Simulation summary

With PBEsol, we obtain for MgVO3 [Cmcm] (-3% biaxial strain in the (010) plane, other dimensions held) a maximum spin magnetic moment on a single atom of 0.983 μ_B, a median optical transition energy of 6.656 eV, an energy difference ΔE with respect to the unstrained lattice of 23.06 meV per atom and an average of the two in-plane principal stresses (tension taken as positive) of -9.078 GPa.
Calculations on Cs2Fe3ZrF12 [C2/m] with r2SCAN yield a maximum spin magnetic moment on a single atom of 3.700 μ_B.
With PBEsol+SOC, we obtain for cesium tetrafluoromanganate(II) [I4/mmm] a maximum spin magnetic moment on a single atom of 4.550 μ_B and a magnitude of the largest atomic orbital magnetic moment of 0.000 μ_B.
With LAK, we obtain for MnNF [Pmn2₁] a maximum spin magnetic moment on a single atom of 2.624 μ_B.